{"formula": "orthorhombic hafnium oxide", "sg": "Pca2_1", "case": "F–F defect pair (FO–FO), charge +1, spin 1/2, on the O site with 3 Hf at a mean 2.10 Å and the O site with 3 Hf at a mean 2.10 Å, about C1 symmetry, nucleus: Hf with 7 O at 2.07 to 2.25 Å, 3.18 Å from the atom with the most spin", "xc": "DD-PBE0 on HSE06 geometries", "remark": "this charge is never the stable one; the electron may be partly the host's own", "net spin within the atom's Voronoi cell [electrons]": 0.212}
{"formula": "α-In2Se3-type monolayer GaInS3 (S-Ga-S-In-S, bottom to top)", "case": "reversed state with the fourfold cation uppermost, in-plane lattice held at the polar value, polar state having the fourfold cation beneath", "xc": "r²SCAN+rVV10", "remark": "not checked against measurements", "d_min(Ga–S) for Ga with CN = 6 [Å]": 2.42, "distance from 6-coordinate Ga to its farthest S neighbor [Å]": 2.64, "d_min(In–S) for In with CN = 4 [Å]": 2.39, "distance from 4-coordinate In to its farthest S neighbor [Å]": 2.48}
{"formula": "amorphous ternary oxide containing indium and gallium in a mole ratio of 1 to 5", "case": "Ga atom (bonded to 5 O at 1.87 to 1.99 Å), quenched sample no. 6, free of defects", "xc": "r²SCAN with semicore states", "remark": "such values missed their lab check; a learned potential made the glass", "⁷¹Ga quadrupole coupling constant (C_Q) [MHz]": -12.5}
{"formula": "gaseous In(NMe3)", "case": "name: (trimethylamine)indium", "xc": "binary-encounter-Bethe (BEB) theory on G0W0 levels//ωB97X-D3(BJ)", "remark": "not checked against measurements", "σ_ion (total, electron impact, 50 eV) [Å²]": 16.9, "σ_ion (total, electron impact, 70 eV) [Å²]": 17.4, "σ_ion (total, electron impact, 100 eV) [Å²]": 16.6, "σ_ion (total, electron impact, 200 eV) [Å²]": 13.1, "σ_ion (total, electron impact, 500 eV) [Å²]": 7.73, "σ_ion (total, electron impact, 1000 eV) [Å²]": 4.72}
{"formula": "amorphous ternary oxide containing indium and gallium in a mole ratio of 2 to 1", "case": "O atom (neighbours In at 2.08 Å (which has 5 O), In at 2.12 Å (5 O), In at 2.18 Å (5 O), In at 2.61 Å (6 O); 2.58 Å from the defect) at interstitial H (charge -1; as H on metal; nearest metals In at 1.9 Å, In at 1.9 Å, Ga at 2.3 Å, In at 3.2 Å and Ga at 3.3 Å)", "xc": "LAK ΔSCF on r²SCAN geometries", "remark": "not checked against measurements; a learned potential made the glass; usually not the lowest form at this charge; without the cell's charged background, about 0.2 eV higher per unit of positive charge", "O 1s XPS binding energy shift vs. the mean over O atoms in the defect-free film [eV]": -0.31}
{"formula": "Cl on O's site in amorphous In-Ga-Zn oxide (In:Ga:Zn = 3:1:1)", "case": "mean over sites", "xc": "HSE06 (relaxed in HSE06)", "remark": "a learned potential made the glass; not checked against measurements; some sites trap no further electrons; some of its traps are shallow in r2SCAN, and may ionise in a larger cell", "(+/-) CTL below the CBM [eV]": -1.09}
{"formula": "pristine Ta(110)", "case": "ordered monolayer of the amine C18H39N (R-NH2 → RNH2*, R = octadecyl), molecular coverage 3.72 nm⁻², 2 per periodic cell", "xc": "rev-vdW-DF2", "remark": "not checked against measurements", "SAM formation energy per molecule vs the unfunctionalized surface and gas-phase precursor (negative if exothermic) [eV]": -2.53, "energy change per unit area on reaction of the gas with the uncoated surface (negative if energy is released) [eV/nm²]": -9.4, "substrate workfunction (WF) before SAM deposition [eV]": 5.05}
{"formula": "silanol-terminated SiO2(101) in the α-cristobalite structure, α_OH = 4.9 OH/nm² (single silanols only)", "case": "reaction O-Co(iPr-amd)* + H2O → O-Co(OH)* + HiPr-amd (co-reactant's ligand exchange; following O-H* + Co(iPr-amd)2 → O-Co(iPr-amd)* + HiPr-amd; the grafted Co is bonded to one O and one OH of the surface; iPr-amd = N,N'-diisopropylacetamidinato), in-plane supercell area 1.63 nm²", "xc": "rev-vdW-DF2//r²SCAN+rVV10", "remark": "r2SCAN+rVV10 missed its lab check on barriers; a lower path may exist; the reference surface isn't in its lowest form; the reference surface relaxed to a lower form", "energy barrier measured from the adsorbed state [eV]": 0.32, "transition-state energy relative to the separated reactants [eV]": -0.43, "reverse activation energy from the adsorbed products [eV]": 0.39, "E_a,overall incl. desorption (largest energy increase from any state to a later one) [eV]": 1.56}
{"formula": "reaction [Au(NH2OH)(H2O)]⁺ + NH2OH ⇌ [Au(NH2OH)2]⁺ + H2O in aqueous solution", "case": "ligand, in any protonation state: hydroxylamine", "xc": "PBE0-D3(BJ)/SMD//B3LYP-D4 with 12 explicit outer waters", "remark": "the same calculation in ωB97M-V/SMD missed its lab check; the method's mean absolute error on like measurements is 3.3 log units", "decadic logarithm of the complexation constant at 25 °C": 8.4}
{"formula": "copper", "sg": "Fm-3m", "case": "ordered alloy with Ni substituting for 1 of 16 Cu atoms, neutral Cu15Ni cell of space group Im-3m, uniaxial tension along [110], other stress components relaxed", "xc": "r²SCAN", "dilatation at 1% applied strain in tension [%]": 0.3, "dilatation at 2.5% applied strain in tension [%]": 0.7, "dilatation at 5% applied strain in tension [%]": 1.3, "dilatation at 6.2% applied strain in tension [%]": 1.5, "dilatation at 7.5% applied strain in tension [%]": 1.6, "dilatation at 8.8% applied strain in tension [%]": 1.6}
{"formula": "bare (110)-oriented NiAl surface", "case": "ordered monolayer of the thiol C18H38S (R-SH → RS* + ½ H2, R = octadecyl), molecular coverage 4.33 nm⁻², 1 per periodic cell", "xc": "r²SCAN+rVV10 on rev-vdW-DF2 geometries", "remark": "not checked against measurements", "SAM formation energy per molecule vs the unfunctionalized surface and gas-phase precursor (negative if exothermic) [eV]": -2.69, "substrate workfunction (WF) before SAM deposition [eV]": 4.90}
{"formula": "S on the N site of a two-Si-coordinated N dangling bond near the interface of Si3N4 on the polar surfaces of GaN", "case": "GaN(0001)/a-Si3N4, Ga face, interface 1, distance 2.7 Å into a-Si3N4", "xc": "TASK", "remark": "one site in one model; one charge is only metastable; the glass itself may hold the carrier; the same calculation in HSE06 missed its lab check", "Fermi level position above the GaN VBM where the stable charge state changes between +1 and 0 [eV]": 0.18}